ωB97X-D3(BJ) predicts that gaseous AlMe(OiPr)⁺ (singlet, cation of: isopropoxo(methyl)aluminium) has a Al-C distance (center to ligand) of 1.902 Å, a Al-O distance of 1.597 Å and a C-Al-O angle of 179 degrees.

ωB97X-D3(BJ) gives the gas-phase reaction Al(CH3CH(CH3)O)(CH3)2 + Si(OCH3)(OSiH3)3 → Al(CH3CH(CH3)O)(CH3O)(CH3) + Si(CH3)(OSiH3)3 (second reactant: a molecular model of a methoxy group; surface modeled: silica) a Al-C distance (reacting bond in the first reactant) of 1.95 Å, a Al-C Mayer bond order (reacting bond in the first reactant) of 1.08, a Hirshfeld charge on the Al in the first reactant of 0.61 e, a Si-O distance (reacting bond in the second reactant) of 1.62 Å, a Si-O Mayer bond order (reacting bond in the second reactant) of 1.24 and a Hirshfeld charge on the Si at the reaction site in the second reactant of 0.6 e.

ωB97X-D3(BJ) gives an intermediate of the gas-phase ligand exchange NiCp2 + Al(CH3)3 → Ni(CH3)Cp + Al(CH3)2Cp (spin multiplicity 3, containing both old and new bonds) a Al-C distance (bond that the reaction forms) of 2.17 Å and a Al-C Mayer bond order (bond that the reaction forms) of 0.73.

ωB97X-D3(BJ) gives gaseous AlMe(SiH3)⁺ (singlet, cation of: methyl(silyl)aluminium) a Al-C distance of 1.906 Å, a Al-Si distance of 2.441 Å and a C-Al-Si angle of 180 degrees.

ωB97X-D3(BJ) predicts that the reactant complex of the gas-phase ligand exchange Ir(C2H4)2Cp + Al(CH3)3 → Ir(C2H4)2(CH3) + Al(CH3)2Cp (spin multiplicity 1) has a Al-C distance (bond that the reaction forms) of 3.02 Å and a Al-C Mayer bond order (bond that the reaction forms) of 0.03.

ωB97X-D3(BJ) predicts that the gas-phase protolysis Al(CH3CH(CH3)O)(CH3)2 + HCOOH → Al(CH3CH(CH3)O)(HCOO)(CH3) + CH4 has a Al-C distance (reacting bond in the first reactant) of 1.95 Å, a Al-C Mayer bond order (reacting bond in the first reactant) of 1.08, a Hirshfeld charge on the Al in the first reactant of 0.61 e, a H-O distance (reacting bond in the second reactant) of 0.97 Å and a H-O Mayer bond order (reacting bond in the second reactant) of 0.95.

ωB97X-D3(BJ) predicts that gaseous AlMe(NCO)⁻ (singlet, anion of: (isocyanato)(methyl)aluminium) has a Al-C distance (center to ligand) of 2.035 Å, a Al-N distance of 1.930 Å and a C-Al-N angle of 95 degrees.

ωB97X-D3(BJ) gives the reactant complex of the gas-phase ligand exchange AlH(CH3)2 + Al(C2H5)3 → AlH(C2H5)(CH3) + Al(C2H5)2(CH3) (singlet) a Al-C distance (longer bond that the reaction forms) of 3.82 Å and a Al-C Mayer bond order (longer bond that the reaction forms) of 0.00.

ωB97X-D3(BJ) predicts that the product complex of the gas-phase ligand exchange Ni(CH2CHCH2)Cp + AlH3 → NiH(CH2CHCH2) + AlH2Cp (spin multiplicity 1) has a Al-C distance (bond that the reaction forms) of 2.08 Å and a Al-C Mayer bond order (bond that the reaction forms) of 1.60.

ωB97X-D3(BJ) predicts that gaseous AlMeI2⁻ (doublet, anion of: diiodo(methyl)aluminium) has a Al-C distance of 1.987 Å, a Al-I distance (center to ligand) of 2.602 Å, a C-Al-I angle of 107 degrees and a I-Al-I angle of 107 degrees.

ωB97X-D3(BJ) gives the transition state of the gas-phase protolysis Al(CH3)3 + (CH3)3CNH2 → Al((CH3)3CNH)(CH3)2 + CH4 (singlet path) a Al-C distance (breaking bond) of 2.18 Å, a Al-C Mayer bond order (breaking bond) of 0.59, a H-N distance (breaking bond) of 1.35 Å, a H-N Mayer bond order (breaking bond) of 0.36, a Al-N distance (forming bond) of 1.92 Å and a Al-N Mayer bond order (forming bond) of 0.68.

ωB97X-D3(BJ) gives the gas-phase reaction Al(CH3CH(CH3)O)(CH3)2 + Si(OH)2(OSiH3)2 → Al(OSi(OH)(OSiH3)2)(CH3CH(CH3)O)(CH3) + CH4 (second reactant: a molecular model of a geminal silanol; surface modeled: silica) a Al-C distance (reacting bond in the first reactant) of 1.95 Å, a Al-C Mayer bond order (reacting bond in the first reactant) of 1.08, a Hirshfeld charge on the Al in the first reactant of 0.61 e, a H-O distance (reacting bond in the second reactant) of 0.96 Å and a H-O Mayer bond order (reacting bond in the second reactant) of 0.93.

ωB97X-D3(BJ) gives the transition structure for formation of AlH(C<sub>2</sub>H<sub>5</sub>)<sub>2</sub> and AlH<sub>2</sub>(C<sub>2</sub>H<sub>5</sub>) via gas-phase ligand exchange of Al(C<sub>2</sub>H<sub>5</sub>)<sub>3</sub> with AlH<sub>3</sub> (singlet PES, step 2/2) a Al-C distance (bond that the reaction breaks) of 2.90 Å, a Al-C Mayer bond order (bond that the reaction breaks) of 0.14, a Al-H distance (bond that the reaction breaks) of 1.79 Å, a Al-H Mayer bond order (bond that the reaction breaks) of 0.37, a Al-H distance (bond that the reaction forms) of 1.68 Å and a Al-H Mayer bond order (bond that the reaction forms) of 0.57.

ωB97X-D3(BJ) predicts that an intermediate of the gas-phase ligand exchange Mo(CH2CHCH2)Cp(CO)2 + AlH3 → MoHCp(CO)2 + AlH2(CH2CHCH2) (singlet spin state, old bonds retained alongside the new) has a Al-C distance (bond that the reaction forms) of 2.25 Å and a Al-C Mayer bond order (bond that the reaction forms) of 0.76.

PBE0-D3(BJ) predicts that gaseous AlMe2(acac) (acac: acetylacetonato) has a Al-C distance (centre to ligand) of 1.955 Å, a Al-O distance (centre to ligand) of 1.846 Å, an intrinsic atomic orbital charge on the central Al of 1.25 e and a Bader charge on the central Al of 2.42 e.

ωB97X-D3(BJ) predicts that the reactant complex of the gas-phase ligand exchange Ni(CH2CHCH2)Cp + AlH(CH3)2 → NiHCp + Al(CH2CHCH2)(CH3)2 (spin multiplicity 1) has a Al-C distance (bond that the reaction forms) of 3.64 Å and a Al-C Mayer bond order (bond that the reaction forms) of 0.00.

PBE0-D3(BJ) predicts that gaseous AlMe2(OH) has a Al-C distance (centre to ligand) of 1.945 Å, a Al-O distance (centre to ligand) of 1.705 Å, an intrinsic atomic orbital charge on the central Al of 1.29 e and a Bader charge on the central Al of 2.36 e.

ωB97X-D3(BJ) predicts that the reactant complex of the gas-phase ligand exchange Ir(CH2CHCHCH2)Cp + AlH3 → IrH(CH2CHCHCH2) + AlH2Cp (spin multiplicity 1) has a Al-C distance (bond that the reaction forms) of 2.88 Å and a Al-C Mayer bond order (bond that the reaction forms) of 0.08.